Simulation summary

## iron trigallide (FeGa₃) (P4₂/mnm, tetragonal), (001) surface plane, t_film = 9.8 Å
PBE results
remark: doubtful
surface energy σ: 1.74 J/m²

## TaWN₂(112̄0) slab (P3m1, trigonal), t_film = 9.2 Å
MACE-MPA-0 (machine-learned potential) results
surface energy σ: 0.99 J/m²

## NbP (I41md), (110) surface, 5.9 Å film
PET-OMAD-S+D3(BJ) (machine-learned potential) results
surface energy σ: 3.25 J/m²

## gallium(III) phosphide (GaP), (110) surface plane, t_film = 15.4 Å
r²SCAN results
surface energy σ: 0.92 J/m²
observed: surface energy 1.9 J/m² (zinc-blende, (110) face)

## silver diphosphide (AgP₂) (P2₁/c, monoclinic), (100) surface plane, t_film = 11.3 Å
SevenNet-l3i5 (machine-learned potential) results
surface energy σ: 0.23 J/m²

## rutile titania(110) slab (P4₂/mnm, tetragonal), t_film = 13.0 Å
PBE results
remark: doubtful: it includes the strain energy of another functional's geometry
surface energy σ: 0.32 J/m²
observed: TiO2 (rutile, P42/mnm): mean surface energy 2.2 J/m² (calorimetry)

## TiNbO₄(010) slab (Cmmm, orthorhombic), t_film = 10.1 Å
SevenNet-0 (machine-learned potential) results
surface energy σ: 0.61 J/m²

## molybdenum (Mo), (111) surface plane, t_film = 6.4 Å
PET-OMAD-S (machine-learned potential) results
surface energy σ: 3.28 J/m²
observed: Mo (Im-3m): mean surface energy 1.96 J/m² (solid-vapor, at the melting point)

## InAl4P5 (R3m), (11-20) surface, 3.9 Å film
PBEsol results
surface energy σ: 0.73 J/m²

## IrNiSi₂(010) slab (Pmc2₁, orthorhombic), t_film = 17.9 Å
PBE results
surface energy σ: 2.59 J/m²

## ZrPtGe(110) slab (F4̄3m, cubic), t_film = 6.5 Å
PBE results
remark: doubtful: it includes the strain energy of another functional's geometry
surface energy σ: 1.87 J/m²

## CdBiS2Cl (Pnma), (001) surface, 18.8 Å film
MACE-MPA-0+D3(BJ) (machine-learned potential) results
surface energy σ: 0.59 J/m²